Calculations on a (100)-oriented surface of RbCl2 [#139] (9.0 Å film) with HISS (remark: doubtful: it includes the strain energy of another functional's geometry) yield a γ_surf of 0.24 J m-2.